Computed values

Q: What does MACE-MPA-0 (machine-learned potential) give for a neutral vacant O site (site 5 of 8) in ordered Sn0.5Si0.375Ge0.125O2 [Imm2, orthorhombic] (24 atoms per supercell, pure elements as reference)?
A: The formation enthalpy is 4.08 eV.

Task: estimate the DFT-PBEsol result for substitutional Zn on the Al site in Cr3Si-type triniobium aluminide (sublattice concentration 1/8).
Answer: density of states within about 0.4 eV of the Fermi energy 1.262 states/eV per atom

Q: What does DFT-PBEsol give for Sc8Al7Au [Fd-3m, cubic] (distant pair)?
A: The density of states within about 0.4 eV of the Fermi energy is 0.656 states/eV per atom.

Task: estimate the DFT (LDA) result for SnGe3Se4 [P21/m].
Answer: directionally averaged hole effective mass (harmonic mean) 0.168 m_e

Q: What does DFT-PBEsol give for the (110) surface of beta-SrSi2 [I41/amd] (7.8 Å film)?
A: The density of states within about 0.2 eV of the Fermi energy is 0.468 states/eV per atom.

Q: What does DFT (LDA) give for a two-dimensional (2D) nanosheet of MoSeTe [R3m, rhombohedral] (layer count 1) (remark: doubtful)?
A: The conduction band minimum below the vacuum level is 3.60 eV.

Task: estimate the DFT-PBE result for the Ga2AlPAs2 (11-20) surface [P3m1, trigonal] (slab thickness = 7.9 Å) (remark: doubtful: it includes the strain energy of another functional's geometry).
Answer: γ_surf 0.64 J/m^2

Q: What does DFT-PBEsol give for lithium antimonide [Immm, orthorhombic]?
A: The highest phonon frequency at q = 0 for the cell used in the calculation is 402.6 cm-1.

Task: estimate the MACE-MPA-0 (machine-learned potential) result for the Hf3WO8 (010) surface [Cmmm, orthorhombic] (slab thickness = 10.4 Å).
Answer: γ_surf 0.86 J/m^2

Q: What does DFT-PBE give for Cs2AgBiI6 [Fm-3m] (remark: doubtful: it includes the strain energy of another functional's geometry)?
A: The formation energy is -0.98 eV atom⁻¹.

Task: estimate the HSE06@PBE result for the hafnium germanate (100) surface [I-4m2, tetragonal] (slab thickness = 7.7 Å).
Answer: ionization energy 7.95 eV

Task: estimate the PBE+D3(BJ) result for a neutral vacant S site (site 4 of 4) in PtSSe [P3m1, trigonal] (36 atoms/cell).
Answer: density of states within about 0.4 eV of the Fermi energy 0.276 states/eV per atom